{"formula": "monoclinic hafnium oxide", "sg": "P2_1/c", "case": "Ti-Zr pair (Ti_Hf–Zr_Hf), charge state -2, total spin 1, approximate point group C1", "xc": "PBEsol on HSE06 geometries", "total net spin on hafnium atoms [electrons]": 0.24, "total net spin on oxygen atoms [electrons]": 0.34, "total net spin on titanium atoms [electrons]": 1.37, "total net spin on zirconium atoms [electrons]": 0.04}